Calculated properties

aqueous-phase scission of the germanium–silicon bond in GeH$_{2}$(SiH$_{3}$)-SiH$_{3}$ (a molecular model for SiGe) by the NH$_{2}$O⁻ ion, 3 further explicit waters, etchant at 1 mol/L, direct path with no adduct by ωB97M-V/SMD//B3LYP-D4 (remark: this method missed its lab check; the change with temperature is unreliable; ωB97M-V's barriers for Ge and SiGe are far above those from measured etch rates) => Gibbs free energy barrier at 80 °C (largest rise from the reactants or any preceding minimum) 135.1 kJ mol⁻¹, base-10 logarithm of the per-bond Eyring rate in s⁻¹ at 80 °C and an etchant concentration of 1 mol L⁻¹ -7.1
copper (Fm$\bar{3}$m, cubic), Mn-C pair (Mn on Cu's site and interstitial C), 108-site supercell by r²SCAN => d(Mn–C) in the lowest-energy structure found 1.86 Å
tungsten (Im$\bar{3}$m, cubic), randomly placed interstitial O atoms, 3.0 per 100 lattice sites, atoms at rest, averaged over directions by r²SCAN + Kubo-Greenwood on PBEsol geometries (remark: not checked against measurements; spin-orbit coupling, which is left out, would probably raise it) => residual resistivity ρ$_{0}$ 24.1 μΩ·cm, specific residual resistivity of the defects ρ$_{0}$/c 8.0 μΩ cm per % of sites
amorphous InGaZnO$_{4}$, Ga atom (with a share of the trapped electrons; neighbours O at 1.94, 1.95 and 1.97 Å; nearest metal Zn at 2.44 Å; 1.47 Å from the defect) at an O vacancy holding one H (charge -1; as H on metal; the missing O was bonded to 3 In and 1 Ga; nearest metals Ga at 1.5 Å, Zn at 1.9 Å, Ga at 2.2 Å, Zn at 3.2 Å and Ga at 3.3 Å) by r²SCAN ΔSCF (remark: not checked against measurements; a learned potential made the glass; metals trap two of the electrons, and in HSE06 such forms are almost never as stable as charge +1; without the cell's charged background, about 0.2 eV higher per unit of positive charge) => Ga 2p XPS binding energy shift vs. the mean over Ga atoms in the defect-free film -0.23 eV
Mo(110) with one threefold-site O atom per two top-layer Mo atoms (2×1 periodicity), Cl atom (in Cl4Mo; bonded to Mo, and to Mo of the surface) of reacted MoCl5 (split into Cl4Mo (on Mo and O) and Cl (on Mo)), coverage 0.89 per nm² by PBEsol ΔSCF on r²SCAN+rVV10 geometries (remark: its lab check passed, but had no case like this; other products may be lower) => Cl 2p3/2 BE (vs. E$_{F}$, one-point calibration to experiment) 198.76 eV
diamond cubic silicon (Fd$\bar{3}$m, cubic), cerium substitutional (Ce$_{Si}$), with the pure elements as reservoirs by rev-vdW-DF2 with HSE06 band edges (remark: not converged with the cell's size; not checked against measurements) => defect formation energy at mid-gap 2.73 eV, most stable charge state with the Fermi level at midgap 1 e
electron-attachment-induced fragmentation of vapor-phase CH$_{3}$F into CH$_{2}$F⁻ and neutral H by ωB97M-V//ωB97X-D3(BJ) (remark: not checked against measurements) => thermochemical reaction threshold ΔE(0 K) 4.05 eV
tungsten mononitride (Pm$\bar{3}$m, cubic), dissolved Cu, rich limits set by the pure elements or spontaneous vacancies, ignoring other compounds by optB86b-vdW on r²SCAN geometries (remark: not checked against measurements; this route is in doubt) => equilibrium interstitial diffusion activation energy Q in the W-rich limit, measured from its lowest-energy site 3.97 eV, equilibrium interstitial diffusion activation energy Q in the N-rich limit, measured from its lowest-energy site 4.34 eV
aminated monoclinic HfO$_{2}$(001) (bridging NH$_{2}$: 3.8 nm⁻², bridging OH: 3.8 nm⁻²), surface Hf atom (bonded to 5 O and N, and to O of the adsorbate; 1.2 Å below the adsorbate-free surface's top heavy atom; one of 2 alike) beside reacted acetylacetone (enol) (split into C5H7O2 (on Hf) and H (on N)), coverage 0.95 per nm² by PBEsol ΔSCF on r²SCAN+rVV10 geometries (remark: its lab check passed, but had no case like this; the surface is metastable, as it has a lower form; other products may be lower; less sure for a transition metal in a compound) => XPS chemical shift of Hf 4f7/2 from the substrate component -0.09 eV
gaseous AlCl2(OEt)⁺, doublet, cation of: dichloro(ethoxo)aluminium by ωB97X-D3(BJ) => ZPE 1.912 eV
Co (P63/mmc), cleavage through a sheet of Sb on Co sites in the (0001) plane, 4.78 Sb per nm² or 1 per 4 primitive cells of the plane, neutral cell, cut between atomic planes 1.98 Å apart by PBEsol => normal traction T$_{n}$ at rigid opening δ = 2.2 Å 4.08 GPa
dipolar dissociation (DD) channel e⁻ + TiFCl$_{3}$ → F⁻ + [TiCl$_{3}$]⁺ + e⁻ (gas phase) by ωB97M-V//ωB97X-D3(BJ) (remark: not checked against measurements) => thermochemical reaction threshold ΔE(0 K) 11.10 eV
alpha-Al2O3 (R-3c), N on O's site next to N on O's site, charge +1, spin 1/2, about C1 symmetry, nucleus: O with 4 Al at 1.85 to 2.00 Å, 2.68 Å from the atom with the most spin by HSE06 => a$_{iso}$(¹⁷O) -8.92 MHz, A$_{dip}$(¹⁷O) (A∥ = A$_{iso}$ + 2A_dip) -4.17 MHz, electric quadrupole interaction constant eQV_zz/h of O-17 2.30 MHz, EFG asymmetry (V$_{xx}$ − V$_{yy}$)/V$_{zz}$ 0.33, net unpaired spin inside the atomic Voronoi polyhedron 0.023 electrons, integrated s spin density inside the atomic PAW sphere 0.001 electrons
gas-phase dissociative ionization e⁻ + Hf(MeCp)2Me → Hf(MeCp)Me + MeCp⁺ + 2 e⁻ by B2GP-PLYP-D3(BJ)//ωB97X-D3(BJ) (remark: not checked against measurements; a ground state's spin is unsure) => thermochemical reaction threshold ΔE(0 K) 12.80 eV
nitrided SiO2 on Si(001), Si atom (bonded to 3 Si at 2.34 to 2.37 Å; 0.0 Å from the defect's centre; 0.3 Å into the Si from the interface) at a Si dangling bond (backed by three Si, a model of the Pb1 centre) (charge -1; 0.3 Å into the Si from the interface) in a stack by HSE06 ΔSCF (remark: atoms' shifts narrowly missed their lab check; one small model of the interface; the frozen core made Si's shifts 12% too large in test molecules) => XPS binding-energy shift of Si 2p from the same atom's defect-free value -1.69 eV
InF$_{3}$ (01$\bar{1}$2), reaction In(hfac)* + 2 F* → In vacancy + InF2(hfac)(g) at a top In atom (originally bonded to 6 F), 1.17 nm² cell by ωB97M-V//r²SCAN+rVV10 (remark: not checked against measurements) => desorption energy (E$_{des}$) of the etch product 4.49 eV